Calculated properties

## the aqueous oxidation of the Si-Si bond of Si(BH3⁻)(SiH3)(OH)-SiH3 (a cluster model of silicon with boron) by peracetic acid, 3 further explicit waters, etchant at 1 mol/L, one-step oxidation
LC-ωPBE-D3(BJ)/SMD//B3LYP-D4 results
remark: this method missed its lab check; the change with temperature is unreliable
decadic logarithm of the Eyring–Polanyi rate per bond in s⁻¹ at 80 °C with etchant at 1 mol dm⁻³: -5.0

## the aqueous oxidation of the Si-H bond of Si-H on the dimer of a nine-atom cage cut from Si(100) and capped with H (a cluster model of silicon) by peracetic acid, 3 further explicit waters, etchant at 1 mol/L, one-step oxidation
ωB97M-V/SMD//B3LYP-D4 results
remark: this method missed its lab check
decadic logarithm of the Eyring–Polanyi rate per bond in s⁻¹ at 25 °C with etchant at 1 mol dm⁻³: -10.9
per-bond log_10(k_TST/L mol⁻¹ s⁻¹) at 25 °C in the dilute limit: -10.9

## aqueous-phase scission of the yttrium–oxygen bond in Y(OH)F(H2O)-OY(OH)2(H2O) (a molecular model for Y2O3) by H3PO4, 3 additional explicit water molecules, 1 M etchant, pathway in which the metal first binds the incoming group
LC-ωPBE-D3(BJ)/SMD//B3LYP-D4 results
remark: this method missed its lab check; the change with temperature is unreliable; the vibrations don't confirm a saddle; the metal has fewer neighbors than in many solids, so may react far more easily than its film; the metal may hold too few waters; ωB97M-V's barriers on metals are below measured ones; forms with a further bridge, which can be much lower, were left out
decadic logarithm of the Eyring–Polanyi rate per bond in s⁻¹ at 80 °C with etchant at 1 mol dm⁻³: 6.9
decadic logarithm of the Eyring–Polanyi rate per bond in s⁻¹ at 160 °C with etchant at 1 mol dm⁻³: 7.8

## aqueous-phase Nb–O bond scission by HF + H3O⁺ in the Nb2O5 model cluster NbO(OH)2-ONbO(OH)2, 3 additional explicit water molecules, 1 M preassociated etchant, incoming ligand binds to the metal first
LC-ωPBE-D3(BJ)/SMD//B3LYP-D4 results
remark: this method missed its lab check; the change with temperature is unreliable; the metal has fewer neighbors than in many solids, so may react far more easily than its film; the metal may hold too few waters; ωB97M-V's barriers on metals are below measured ones; forms with a further bridge, which can be much lower, were left out
log10 of the Eyring rate constant per bond (s⁻¹) at 80 °C and 1 M preassociated etchant: 7.6

## the aqueous cleavage of the Ti-O bond of Ti(OH)F2-OTi(OH)3 (a cluster model of TiO2) by water, 3 further explicit waters, in pure water, hydrolysis
r2SCAN-D4/SMD//B3LYP-D4 results
remark: this method missed its lab check; the change with temperature is unreliable; the metal has fewer neighbors than in many solids, so may react far more easily than its film; the metal may hold too few waters; ωB97M-V's barriers on metals are below measured ones; forms with a further bridge, which can be much lower, were left out
log10 of the Eyring rate constant per bond (s⁻¹) in pure water at 80 °C: 6.2
log10 of the Eyring rate constant per bond (s⁻¹) in pure water at 160 °C: 7.2

## aqueous-phase rupture of the Hf–N linkage in Hf(OH)3-NHHf(OH)3, a molecular model of surface-oxidised hafnium nitride, by HF together with H3O⁺, 3 additional explicit water molecules, 1 M preassociated etchant, incoming ligand binds to the metal first
LC-ωPBE-D3(BJ)/SMD//B3LYP-D4 results
remark: this method missed its lab check; the metal has fewer neighbors than in many solids, so may react far more easily than its film; the metal may hold too few waters; ωB97M-V's barriers on metals are below measured ones; forms with a further bridge, which can be much lower, were left out
log10 of the Eyring rate constant per bond (s⁻¹) at 25 °C and 1 M preassociated etchant: 1.6

## the aqueous cleavage of the Si-N bond of SiF3-N(CH3)SiH3 (a cluster model of SiCN) by F⁻, 3 further explicit waters, etchant at 1 mol/L, associative path
DLPNO-CCSD(T)/CBS//B3LYP-D4 plus ωB97M-V/SMD solvation results
remark: this method missed its lab check; the change with temperature is unreliable; ωB97M-V's Si-N barriers are far below those from measured etch rates
decadic logarithm of the Eyring–Polanyi rate per bond in s⁻¹ at 80 °C with etchant at 1 mol dm⁻³: 5.5

## aqueous cleavage of the Si-H bond of Si-H on the dimer of a nine-atom cage cut from Si(100) and capped with H (a cluster model of silicon) by F⁻, microsolvated by 3 extra waters, 1 mol/L etchant, associative route
ωB97M-V/SMD//B3LYP-D4 results
remark: this method missed its lab check; the change with temperature is unreliable
decadic logarithm of the Eyring–Polanyi rate per bond in s⁻¹ at 80 °C with etchant at 1 mol dm⁻³: -9.2

## F⁻-mediated splitting of SiHF2-GeH3 (SiGe model cluster) at its Si–Ge bond under aqueous conditions, microsolvated by 3 extra waters, 1 mol/L etchant, associative route
PBE0-D3(BJ)/SMD//B3LYP-D4 results
remark: this method missed its lab check; the change with temperature is unreliable; ωB97M-V's barriers for Ge and SiGe are far above those from measured etch rates
decadic logarithm of the Eyring–Polanyi rate per bond in s⁻¹ at 80 °C with etchant at 1 mol dm⁻³: 5.3

## the aqueous oxidation of the In-P bond of In(OH)2(H2O)-PH2 (a cluster model of InP) by H2O2, 6 further explicit waters, etchant at 1 mol/L, multistep oxidation
r2SCAN-D4/SMD//B3LYP-D4 results
remark: this method missed its lab check; the change with temperature is unreliable; the metal has fewer neighbors than in many solids, so may react far more easily than its film; the metal may hold too few waters; ωB97M-V's barriers on metals are below measured ones
decadic logarithm of the Eyring–Polanyi rate per bond in s⁻¹ at 80 °C with etchant at 1 mol dm⁻³: 3.8

## the aqueous cleavage of the Si-N bond of SiF3-NHBH2 (a cluster model of SiBN) by HF, 3 further explicit waters, etchant at 1 mol/L, associative path
PBE0-D3(BJ)/SMD//B3LYP-D4 results
remark: this method missed its lab check; the change with temperature is unreliable; ωB97M-V's Si-N barriers are far below those from measured etch rates
decadic logarithm of the Eyring–Polanyi rate per bond in s⁻¹ at 80 °C with etchant at 1 mol dm⁻³: 5.1

## wet chemical oxidation of the Si-Ge bond in SiGe (cluster model SiH3-GeH3) by ClO⁻ in water, 3 extra explicit waters, c(etchant) = 1 mol/L, oxidation in one step
ωB97M-V/C-PCM//B3LYP-D4 results
remark: this method missed its lab check; the change with temperature is unreliable; only the oxidant's O transfer was searched, and its Cl transfer may be much faster; ωB97M-V's barriers for Ge and SiGe are far above those from measured etch rates
decadic logarithm of the Eyring–Polanyi rate per bond in s⁻¹ at 80 °C with etchant at 1 mol dm⁻³: 2.7

## aqueous-phase reaction of F⁻ with the hafnium silicate model cluster SiF3–OHf(OH)3 that breaks the Si–O bond, microsolvated by 3 extra waters, 1 mol/L etchant, associative route
PBE0-D3(BJ)/SMD//B3LYP-D4 results
remark: this method missed its lab check; the change with temperature is unreliable; the metal has fewer neighbors than in many solids, so may react far more easily than its film; the metal may hold too few waters; forms with a further bridge, which can be much lower, were left out
decadic logarithm of the Eyring–Polanyi rate per bond in s⁻¹ at 80 °C with etchant at 1 mol dm⁻³: 6.8

## aqueous-phase Ge–Si bond scission by HF + H3O⁺ in the SiGe model cluster GeH(SiH3)(OH)-SiH3, 3 extra explicit H2O, [preassociated etchant] = 1 M, direct route, no adduct
LC-ωPBE-D3(BJ)/SMD//B3LYP-D4 results
remark: this method missed its lab check; the change with temperature is unreliable; ωB97M-V's barriers for Ge and SiGe are far above those from measured etch rates
log10 of the Eyring rate constant per bond (s⁻¹) at 80 °C and 1 M preassociated etchant: -12.9

## aqueous cleavage of the Ga-O bond of Ga(OH)2(H2O)-OZn(OH)(H2O)2 (a cluster model of an oxide of In, Ga, Zn or Sn, such as IGZO or ITO) by acid hydrolysis with H3O⁺, 1 M etchant, +3 explicit H2O, hydrolytic cleavage
PBE0-D3(BJ)/SMD//B3LYP-D4 results
remark: this method missed its lab check; the change with temperature is unreliable; the metal has fewer neighbors than in many solids, so may react far more easily than its film; the metal may hold too few waters; ωB97M-V's barriers on metals are below measured ones; forms with a further bridge, which can be much lower, were left out
decadic logarithm of the Eyring–Polanyi rate per bond in s⁻¹ at 80 °C with etchant at 1 mol dm⁻³: 2.4
decadic logarithm of the Eyring–Polanyi rate per bond in s⁻¹ at 160 °C with etchant at 1 mol dm⁻³: 4.3

## Si–O bond breaking by H2O in the presence of assisting H3PO4 in aqueous solution for Si(CH2SiH3)(OH)2–OSiH3, a cluster model of a low-k film or silane monolayer, microsolvated by 3 extra waters, 1 mol/L etchant, associative route
LC-ωPBE-D3(BJ)/SMD//B3LYP-D4 results
remark: this method missed its lab check; the change with temperature is unreliable
decadic logarithm of the Eyring–Polanyi rate per bond in s⁻¹ at 80 °C with etchant at 1 mol dm⁻³: -2.7
decadic logarithm of the Eyring–Polanyi rate per bond in s⁻¹ at 160 °C with etchant at 1 mol dm⁻³: -1.9

## cleavage of the B–O bond in the borosilicate glass model cluster B(OH)2-OSi(OH)3 by aqueous HF, no added explicit water, 1 mol L⁻¹ etchant, associative reaction path
ωB97M-V/C-PCM//B3LYP-D4 results
remark: this method missed its lab check; the change with temperature is unreliable
decadic logarithm of the Eyring–Polanyi rate per bond in s⁻¹ at 80 °C with etchant at 1 mol dm⁻³: -3.7

## the aqueous cleavage of the Si-O bond of Si(OH)F2-OSiH3 (a cluster model of SiO2) by OH⁻, 1 further explicit water, etchant at 1 mol/L, associative path
ωB97M-V/C-PCM//B3LYP-D4 results
remark: this method missed its lab check; the change with temperature is unreliable; with so few waters the barrier may be far off
decadic logarithm of the Eyring–Polanyi rate per bond in s⁻¹ at 80 °C with etchant at 1 mol dm⁻³: 3.9

## the aqueous cleavage of the Ta-O bond of TaO(OH)2-OTaO(OH)2 (a cluster model of Ta2O5) by oxalic acid, 3 further explicit waters, etchant at 1 mol/L, a path on which the metal first binds the new group
r2SCAN-D4/SMD//B3LYP-D4 results
remark: this method missed its lab check; the change with temperature is unreliable; the metal has fewer neighbors than in many solids, so may react far more easily than its film; the metal may hold too few waters; ωB97M-V's barriers on metals are below measured ones; forms with a further bridge, which can be much lower, were left out
decadic logarithm of the Eyring–Polanyi rate per bond in s⁻¹ at 80 °C with etchant at 1 mol dm⁻³: 3.5

## the aqueous cleavage of the Si-Ge bond of Si(OH)3-Ge(GeH3)3 (a cluster model of SiGe) by water, 3 further explicit waters, in pure water, associative path
ωB97M-V/C-PCM//B3LYP-D4 results
remark: this method missed its lab check; the change with temperature is unreliable; ωB97M-V's barriers for Ge and SiGe are far above those from measured etch rates
log10 of the Eyring rate constant per bond (s⁻¹) in pure water at 80 °C: 1.3
log10 of the Eyring rate constant per bond (s⁻¹) in pure water at 160 °C: 1.8

## aqueous cleavage of the Si-Si bond of SiH(OH)-SiH2 in the ring SiH(OH)(SiH2)5 (a cluster model of amorphous silicon) by water, pure water, 3 explicit water molecules added, direct reaction, no adduct formed
LC-ωPBE-D3(BJ)/SMD//B3LYP-D4 results
remark: this method missed its lab check; the change with temperature is unreliable
log10 of the Eyring rate constant per bond (s⁻¹) in pure water at 80 °C: -4.4
log10 of the Eyring rate constant per bond (s⁻¹) in pure water at 160 °C: -2.9

## the aqueous cleavage of the Si-Si bond of Si(OH)3-SiH2F (a cluster model of silicon) by HF2⁻, 3 further explicit waters, etchant at 1 mol/L, associative path
DLPNO-CCSD(T)/CBS//B3LYP-D4 plus ωB97M-V/SMD solvation results
remark: this method missed its lab check; the change with temperature is unreliable
decadic logarithm of the Eyring–Polanyi rate per bond in s⁻¹ at 80 °C with etchant at 1 mol dm⁻³: 1.4

## the aqueous cleavage of the Hf-N bond of HfF3-NHHf(OH)3 (a cluster model of the oxidised surface of a nitride of Hf) by H3PO4, 3 further explicit waters, etchant at 1 mol/L, a path on which the metal first binds the new group
LC-ωPBE-D3(BJ)/SMD//B3LYP-D4 results
remark: this method missed its lab check; the change with temperature is unreliable; the metal has fewer neighbors than in many solids, so may react far more easily than its film; the metal may hold too few waters; ωB97M-V's barriers on metals are below measured ones; forms with a further bridge, which can be much lower, were left out
decadic logarithm of the Eyring–Polanyi rate per bond in s⁻¹ at 80 °C with etchant at 1 mol dm⁻³: 2.2
decadic logarithm of the Eyring–Polanyi rate per bond in s⁻¹ at 160 °C with etchant at 1 mol dm⁻³: 4.2

## the aqueous cleavage of the Zr-N bond of ZrF3-NH2 (a cluster model of the oxidised surface of a nitride of Zr) by OH⁻, 3 further explicit waters, etchant at 1 mol/L, hydrolysis
PBE0-D3(BJ)/SMD//B3LYP-D4 results
remark: this method missed its lab check; the change with temperature is unreliable; the metal has fewer neighbors than in many solids, so may react far more easily than its film; the metal may hold too few waters; ωB97M-V's barriers on metals are below measured ones
decadic logarithm of the Eyring–Polanyi rate per bond in s⁻¹ at 80 °C with etchant at 1 mol dm⁻³: 6.2